According to PET-OMat-S (machine-learned potential), CuFe2Zr3 (110) [P4/mmm] (film thickness 4.4 Å) has a surface energy of 1.43 J/m². According to PBEsol, Al2CuTi (11-20) [R-3m] (film thickness 7.1 Å) has a surface energy of 1.43 J/m². At the r²SCAN+rVV10+SOC level, ordered In0.25Al0.75As0.75Sb0.25 (11-20) [P3m1] (film thickness 10.4 Å) (remark: doubtful: it includes the strain energy of another functional's geometry) shows a surface energy of 0.69 J/m². According to AM05, the (11-20) surface of Co2AuCu3Sn6 [P312] (10.6 Å film) (remark: doubtful: it includes the strain energy of another functional's geometry) has a surface energy of 1.17 J/m². At the PET-OMat-S (machine-learned potential) level, Al2Zr3 (100) [P4_2/mnm] (film thickness 15.2 Å) shows a surface energy of 1.78 J/m². According to HSE12s, the (100) surface of Zn5S2Te3 [I-4m2] (6.2 Å film) (remark: doubtful: it includes the strain energy of another functional's geometry) has a surface energy of 0.35 J/m². According to PBEsol, IrScY (001) [Pnma] (film thickness 4.3 Å) has a surface energy of 0.98 J/m². According to r2SCAN, Co4RuSi5 (110) [P4/mmm] (film thickness 8.0 Å) has a surface energy of 0.99 J/m². At the PBEsol level, ZnSrOTe (100) [Cmc2_1] (film thickness 6.4 Å) shows a surface energy of 0.47 J/m². According to MEAM (force field), NiCo2 (001) [I4_1/amd] (film thickness 15.5 Å) has a surface energy of 1.95 J/m². According to HSEsol, CrW2 (110) [I4/mmm] (film thickness 10.8 Å) (remark: doubtful: it includes the strain energy of another functional's geometry) has a surface energy of 3.92 J/m². According to HSE06, Ba5Sb4 (001) [Cmce] (film thickness 9.0 Å) has a surface energy of 0.38 J/m². According to GAM, SnCuAg2Se4 (100) [I-4] (film thickness 8.8 Å) (remark: doubtful: it includes the strain energy of another functional's geometry) has a surface energy of 0.39 J/m². According to LDA, AuYMg2 (110) [Cmcm] (film thickness 12.1 Å) (remark: doubtful: it includes the strain energy of another functional's geometry) has a surface energy of 1.26 J/m². At the PBEsol level, NbAsO5 (100) [P4/n] (film thickness 6.6 Å) shows a surface energy of 0.89 J/m². At the HISS level, the (101) surface of V2MoO6 [P42/mnm] (8.1 Å film) (remark: doubtful: it includes the strain energy of another functional's geometry) shows a surface energy of 0.63 J/m². At the r2SCAN level, CuMgCa (100) [Pbcm] (film thickness 11.4 Å) shows a surface energy of 0.67 J/m². According to LDA, the (100) surface of SrSeO3 [P21/m] (16.9 Å film) (remark: doubtful: it includes the strain energy of another functional's geometry) has a surface energy of 0.73 J/m². At the r2SCAN level, SnPdS (001) [P2_13] (film thickness 6.1 Å) shows a surface energy of 0.69 J/m². According to PET-OMAD-S (machine-learned potential), W2Ti2CN (100) [I-4m2] (film thickness 4.2 Å) has a surface energy of 2.25 J/m². According to LDA, Ni5GeAs2 (001) [Immm] (film thickness 16.8 Å) (remark: doubtful: it includes the strain energy of another functional's geometry) has a surface energy of 1.45 J/m². At the HSE12 level, ZnNiBe6 (11-20) [R-3m] (film thickness 5.5 Å) (remark: doubtful: it includes the strain energy of another functional's geometry) shows a surface energy of 1.84 J/m². At the PBEsol level, the (110) surface of Ba2CaFeO6 [Fm-3m] (5.8 Å film) shows a surface energy of 1.00 J/m². At the r2SCAN level, the (110) surface of ZrTiMoPd [F-43m] (9.1 Å film) shows a surface energy of 2.11 J/m². According to SevenNet-l3i5 (machine-learned potential), MnCsBr3 (10-10) [P6_3/mmc] (film thickness 19.6 Å) (remark: not the ground state) has a surface energy of 0.04 J/m². According to WC, VGe (001) [P2_13] (film thickness 4.8 Å) (remark: doubtful: it includes the strain energy of another functional's geometry) has a surface energy of 1.72 J/m². According to HSE06, Nb3C2 (0001) [R-3c] (film thickness 15.0 Å) (remark: doubtful: it includes the strain energy of another functional's geometry) has a surface energy of 3.48 J/m². According to r²SCAN+rVV10+SOC, Al3GaLa (100) [I4mm] (film thickness 10.6 Å) (remark: doubtful: it includes the strain energy of another functional's geometry) has a surface energy of 1.13 J/m². At the SOGGA level, the (101) surface of ScCr2Ga4 [I4/mmm] (3.9 Å film) (remark: doubtful: it includes the strain energy of another functional's geometry) shows a surface energy of 1.59 J/m². According to HISS, the (110) surface of HfIrCoAl [F-43m] (4.3 Å film) (remark: doubtful: it includes the strain energy of another functional's geometry) has a surface energy of 2.36 J/m². According to BEEF-vdW, Cu2SiSeTe2 (010) [Cmc2_1] (film thickness 10.5 Å) (remark: doubtful: it includes the strain energy of another functional's geometry) has a surface energy of 0.28 J/m². At the r2SCAN level, the (110) surface of MgIr4 [I4/m] (8.6 Å film) shows a surface energy of 3.17 J/m².